Computed values

An O vacancy with one H 4.1 Å away (charge 0; as H on metal; the missing O was bonded to 2 In, 1 Ga and 1 Zn; the metals nearest to the vacant site are In at 1.9 Å, In at 2.1 Å, Zn at 2.2 Å, Ga at 3.3 Å and Ga at 3.4 Å) in non-crystalline InGaZnO4 was studied in LAK on r2SCAN geometries (remark: not checked against measurements; a learned potential made the glass; it may ionize in a larger cell; this form is never the stable one in HSE06), where its standard deviation of the whole ESR pattern from In, Ga and H hyperfine splittings equals 375.9 mT, its standard deviation of the whole ESR pattern from In, Ga and H hyperfine splittings (without the nucleus that adds most) equals 37.5 mT and its participation ratio of the spin (as a share of a cell of about 170 atoms) equals 0.044.